{"compound": "monoclinic Ba6Te2Se3S", "space_group": "C2/m", "method": "r2SCAN+rVV10", "shortest Ba–Se bond length [angstrom]": 3.27, "shortest Ba–S bond length [angstrom]": 3.29, "shortest Ba–Te bond length [angstrom]": 3.42}
{"compound": "orthorhombic ordered Sr0.5Ca0.5CO3", "space_group": "Pmc21", "method": "r2SCAN", "C 2p orbital occupancy per atom": 1.4, "VBM-referenced center of mass of the occupied C 2p partial DOS [eV]": -5.92, "O 2p orbital occupancy per atom": 4.9, "VBM-referenced center of mass of the occupied O 2p partial DOS [eV]": -3.05}
{"compound": "tetragonal Li4US5", "space_group": "I4/m", "method": "r2SCAN", "formation energy [eV/atom]": -1.48}
{"compound": "orthorhombic LaRhGe2", "space_group": "Cmcm", "method": "r2SCAN", "main component Vzz of the EFG tensor at La [×10²¹ V/m²]": 3.44, "La quadrupolar asymmetry parameter ηQ": 0.47, "La quadrupolar coupling constant CQ (absolute value) [MHz]": 17.1, "max. NQR freq. (La) [MHz]": 3.58, "main component Vzz of the EFG tensor at Rh [×10²¹ V/m²]": -2.38, "Rh quadrupolar asymmetry parameter ηQ": 0.49}
{"compound": "La7Zr", "space_group": "Fm-3m", "method": "r2SCAN", "ħω_p [eV]": 2.77, "root-mean-square Fermi velocity [×10⁵ m/s]": 2.48, "product of resistivity and mean free path [×10⁻¹⁶ Ω m²]": 17.8}
{"compound": "monoclinic Ca(N2H4)2(BH4)2", "space_group": "C2/m", "method": "r2SCAN+rVV10", "formation energy [eV/atom]": -0.30}
{"compound": "monoclinic ZrGeF6", "space_group": "P2/c", "method": "r2SCAN+rVV10", "formation energy [eV/atom]": -3.37}
{"compound": "EuZnIO6", "space_group": "P312", "method": "r2SCAN", "hole effective density of states (Nv) at 300 K [cm^-3]": 1.6e+20, "energy offset ΔE to the next same-spin valence band [eV]": 0.08, "ΔE to VB top of opposite spin [eV]": 0.19}
{"compound": "cubic Cs2LiBiF6", "space_group": "Fm-3m", "method": "r2SCAN", "main component Vzz of the EFG tensor at Cs [×10²¹ V/m²]": 0.00, "main component Vzz of the EFG tensor at Li [×10²¹ V/m²]": 0.00, "main component Vzz of the EFG tensor at Bi [×10²¹ V/m²]": 0.00, "main component Vzz of the EFG tensor at F [×10²¹ V/m²]": 5.71, "F quadrupolar asymmetry parameter ηQ": 0.00}
{"compound": "FrIF4", "space_group": "I4/mcm", "method": "HSE06", "calculated band gap [eV]": 4.60}
{"compound": "triclinic Rb4In2S5", "space_group": "P-1", "method": "HSE06", "calculated lowest direct bandgap [eV]": 3.15, "calculated band gap with SOC [eV]": 3.15}
{"compound": "tetragonal Y3PN5", "space_group": "I4/mcm", "method": "r2SCAN", "remark": "metallic, and in good metals electrons carry most of the heat", "bulk-to-shear modulus ratio": 2.06, "longitudinal wave speed cL [km/s]": 7.04, "transverse sound velocity [km/s]": 3.82, "average acoustic velocity [km/s]": 4.26, "Debye temperature θD [K]": 552, "minimum lattice thermal conductivity κ_min [W m⁻¹ K⁻¹]": 1.5}
{"compound": "orthorhombic SrNi4As2", "space_group": "Cmmm", "method": "r2SCAN", "average Bader charge of Sr [e]": 1.43, "average Bader charge of Ni [e]": -0.01, "average Bader charge of As [e]": -0.69}
{"compound": "monoclinic LaCuS2", "space_group": "P21/c", "method": "r2SCAN", "electron effective mass [m_0]": 0.71}
{"compound": "orthorhombic SrF2", "method": "r2SCAN", "stiffness coefficient c44 [GPa]": 13.2, "stiffness coefficient c55 [GPa]": 36.1, "stiffness coefficient c66 [GPa]": 36.7}
{"compound": "Y4MnSn8", "space_group": "Pmm2", "method": "r2SCAN", "largest spin magnetic moment in an atom-centered sphere [μ_B]": 3.64}
{"compound": "orthorhombic Ca2Fe2O5", "space_group": "Ima2", "method": "r2SCAN+U", "shear modulus μ [GPa]": 63.0, "Young's modulus [GPa]": 164, "ν": 0.30, "density ρ [g/cm³]": 4.04, "bulk modulus [GPa]": 136, "universal anisotropy factor AU": 0.09, "lab value": "Ca2Fe2O5 (srebrodolskite, Pnma): density 4.03 g/cm³ (calculated from X-ray cell)"}
{"compound": "tetragonal MnCuAl", "space_group": "P4/nmm", "method": "r2SCAN", "C_abs/V of a small sphere in water (400–700 nm) [μm²/μm³]": 16, "C_abs/V of a small sphere in water (700–1350 nm) [μm²/μm³]": 5.9}
{"compound": "MgZnSnF6", "space_group": "P312", "method": "r2SCAN", "energy offset between the first and second valence bands [eV]": 2.11}
{"compound": "tetragonal TiGeAs", "space_group": "P4/nmm", "method": "r2SCAN", "atomic volume [A^3/atom]": 16.6}
{"compound": "monoclinic Mn(VO)2(PO4)2", "space_group": "P21/c", "method": "r2SCAN+U", "stiffness coefficient c44 [GPa]": 65.0, "stiffness coefficient c55 [GPa]": 48.9, "stiffness coefficient c66 [GPa]": 60.4, "stiffness coefficient c15 [GPa]": 16.2, "stiffness coefficient c25 [GPa]": -0.3, "stiffness coefficient c35 [GPa]": -2.3}
{"compound": "monoclinic AlIrCl6", "space_group": "C2", "method": "HSE06", "calculated lowest direct bandgap [eV]": 3.80, "calculated band gap with SOC [eV]": 3.72, "calculated smallest direct gap including spin–orbit coupling (SOC) [eV]": 3.74}
{"compound": "KNpSnBr6", "space_group": "P-31c", "method": "r2SCAN+U", "abs(m_spin) on Np (SOC) [μ_B]": 3.65, "total spin moment M_spin with spin–orbit coupling (SOC) [μB per formula unit]": 3.88}
{"compound": "orthorhombic Sc5TiRu6", "space_group": "Immm", "method": "r2SCAN", "Sc 3d orbital occupancy per atom": 1.8, "EF-referenced center of mass of the occupied Sc 3d partial DOS [eV]": -1.87, "Ti 3d orbital occupancy per atom": 2.7, "EF-referenced center of mass of the occupied Ti 3d partial DOS [eV]": -1.97, "Ru 4d orbital occupancy per atom": 7.5, "EF-referenced center of mass of the occupied Ru 4d partial DOS [eV]": -1.80}